Simulation summary

Within SCAN+rVV10, AgBr3 (11-20) (space group R-3m, #166) (4.2 Å slab) is found to have an electron affinity of 5.20 eV.

Within rVV10, Zn_Ni in O1-nickel(IV) oxide (dopant: Zn, 11.1%) is found to have a net spin moment of the cell of 2 μB and a largest spin moment on one atom of 0.235 μB.

P_O (4-fold site) in calcium titanium trioxide (space group Imma, #74) (1-in-24 replacement) was studied in HSE06, where its lattice constant a equals 5.524 Å, its lattice constant b equals 7.666 Å, its lattice constant c equals 5.503 Å, its mean distance from the doped site to its 2 nearest neighbours equals 2.300 Å and its change in volume per atom equals 4.756 %.

Within rev-vdW-DF2, V_Ga (q = 0) (site 2 of 4) in Sc2TiGa9 (space group P4/mmm, #123) (24-site supercell, all Δμ = 0 relative to the elemental phases) (remark: doubtful: it includes the strain energy of another functional's geometry) is found to have a formation energy of 0.57 eV.

Within rVV10, S substituting for Se (site 1 of 2) in Ge5Se6 (space group C2/m) (16.7% S) is found to have a density of states within about 0.4 eV of the Fermi level of 0.404 states/eV per atom.

CoPdPt3Ni4 (space group Fmm2) was studied in PET-OMat-S (machine-learned potential), where its formation energy equals -0.03 eV/atom.

Within HSE06, Sc5ZrIn4 (110) (space group P4/mmm, #123) (9.3 Å slab) (remark: doubtful: the cells may differ in a second way, such as a distortion that only some of them made, so their differences needn't come from the stated change) is found to have a density of states within about 0.2 eV of the Fermi level of 0.522 states/eV per atom.

Within SCAN, V_Na (q = 0) in NaAlSi (space group P4/nmm, #129) (24-site supercell, all Δμ = 0 relative to the elemental phases) (remark: doubtful: it includes the strain energy of another functional's geometry) is found to have a formation energy of 1.17 eV.

The (010) surface of MnP-type WP (space group Pnma) (9.7 Å film) was studied in HSE06, where its density of states within about 0.2 eV of the Fermi level equals 0.360 states/eV per atom.

Within HSE06, BaPdSbO6 (space group P312, #149) is found to have a density of states within about 0.4 eV of the Fermi level of 0.424 states/eV per atom.

Within HSE06, V_In (q = 0) in In2Ga3AlAs6 (space group P2, #3) (24 atoms per supercell) is found to have a calculated widest gap near the Fermi level of 0.711 eV and a calculated gap between filled and empty levels of 0.000 eV.

Within PBEsol, LiBaSr3B3N6 (space group R-3m, #166) is found to have a hole mass (harmonic mean over directions) of 0.734 m_e.

Within HSE06, Co substituting for Al (12-fold site) in Mn3Al10 (space group P63/mmc) (1 in 20) is found to have a density of states within about 0.4 eV of the Fermi level of 0.341 states/eV per atom, a spin polarisation near the Fermi level of -1.82 %, a net spin moment of the cell of 20.17 μB and a largest spin moment on one atom of 3.494 μB.

Rh2NiIn3 (space group P-3m1, #164) was studied in OFR2 (remark: doubtful: it includes the strain energy of another functional's geometry), where its formation energy equals -0.32 eV/atom.

Within PBEsol, Ba3Au (11-20) (space group R-3m, #166) (9.2 Å slab) is found to have a density of states within about 0.2 eV of the Fermi level of 1.502 states/eV per atom.

Within AM05, the (100) surface of GeTe (space group P4/m) (11.1 Å film) is found to have an ionization potential of 4.49 eV.

Within PBEsol, V_Cu (q = 0) (site 1 of 2) in MgCu2 (space group P63/mmc, #194) (36 atoms per supercell) is found to have a density of states within about 0.4 eV of the Fermi level of 0.377 states/eV per atom.

P_Se in Cd2ZnSeTe2 (space group Cm, #8) (1-in-6 replacement) was studied in SCAN+rVV10 (remark: doubtful: it includes the strain energy of another functional's geometry), where its substitution energy equals 1.83 eV.

half-Heusler ErNiSb (110) (8.8 Å slab) was studied in PBEsol, where its work function equals 3.51 eV.

Within PET-OMat-S (machine-learned potential), MgYRh2SnSi (space group C2/m) is found to have a transverse speed of sound in a polycrystal of 2.637 km/s and an elastic Debye temperature of 330.6 K.

Within LDA, WPd3 (space group I4/mmm, #139) is found to have a density of states within about 0.4 eV of the Fermi level of 0.627 states/eV per atom.

Within PBE0, Se2S (space group P21, #4) is found to have a calculated widest gap near the Fermi level of 2.911 eV and a calculated gap between filled and empty levels of 2.911 eV.

Within r2SCAN, SrV3O8 (110) (space group C2/m, #12) (4.7 Å slab) is found to have a mean distance to the nearest neighbour of 1.782 Å, a distance between the film's outermost nuclei of 3.052 Å and a shortest distance between two atoms of 1.634 Å.

Pd20Zn3Cd (space group I4/mmm, #139) was studied in PBEsol, where its formation energy equals -0.17 eV/atom.